Calculated properties

hexagonal Ba3MgTiWO9 [No. 186] | r²SCAN | electron effective mass 1.70 m₀
Bi2CmO4I [P4/mmm] | r²SCAN | electron effective mass 0.24 m₀